{"formula": "CdMnIn4Se8", "sg": "P-4", "xc": "r²SCAN+rVV10", "effective hole mass parallel to the ab plane [m_0]": 2.0, "effective hole mass along the crystallographic c axis [m_0]": 2.1}
{"formula": "CoS₂O₆F₂", "sg": "No. 147", "xc": "r²SCAN+U+rVV10", "effective hole mass parallel to the ab plane [m_0]": 4.2}
{"formula": "Ge7Si9", "sg": "P1", "xc": "r²SCAN", "hole mass 14° off the a-axis [m_0]": 0.22, "effective mass of holes at 14° to the ab-plane normal [m_0]": 0.30, "hole mass 3° off the (010) normal [m_0]": 0.38}
{"formula": "Rb₃Ag₃P₂", "sg": "No. 166", "xc": "r²SCAN+rVV10", "effective hole mass parallel to the ab plane [m_0]": 0.96, "effective hole mass along the crystallographic c axis [m_0]": 1.6}
{"formula": "GeH₄", "sg": "No. 19", "xc": "r²SCAN+rVV10", "effective hole mass along the crystallographic c axis [m_0]": 2.0, "b-axis hole effective mass [m_0]": 5.1, "a-axis hole effective mass [m_0]": 7.0}
{"formula": "Rb₃Tl₃CrBr₈", "sg": "No. 12", "xc": "r²SCAN+U+rVV10", "hole mass 4° off the a-axis [m_0]": 7.0, "b-axis hole effective mass [m_0]": 19, "effective mass of holes at 4° to the ab-plane normal [m_0]": 49}
{"formula": "Na₂CdPuS₄", "sg": "No. 10", "xc": "r²SCAN", "effective mass of holes at an angle of 12° to [101] [m_0]": 1.1, "effective mass of holes at an angle of 9° to [101̄] [m_0]": 2.6, "b-axis hole effective mass [m_0]": 3.4}
{"formula": "RbLiUBr₆", "sg": "No. 163", "xc": "r²SCAN+U", "effective hole mass parallel to the ab plane [m_0]": 12}
{"formula": "K₂SrCeSe₄", "sg": "No. 10", "xc": "r²SCAN+rVV10", "hole eff. mass (10° from bc-plane normal) [m_0]": 0.83, "b-axis hole effective mass [m_0]": 1.3, "valence-band hole effective mass at an angle of 10° to c [m_0]": 3.2}
{"formula": "Li₂ZrTeO₆", "sg": "No. 146", "xc": "r²SCAN", "effective hole mass parallel to the ab plane [m_0]": 4.3, "effective hole mass along the crystallographic c axis [m_0]": 2.7}
{"formula": "RbKGeSe₃", "sg": "No. 2", "xc": "r²SCAN+rVV10", "hole mass 5° off the a-axis [m_0]": 1.1, "effective mass of holes at 5° to the ab-plane normal [m_0]": 5.6, "hole mass 6° off the (010) normal [m_0]": 14}
{"formula": "Na4In3GaO8", "sg": "R-3m", "xc": "r²SCAN", "effective hole mass parallel to the ab plane [m_0]": 2.5}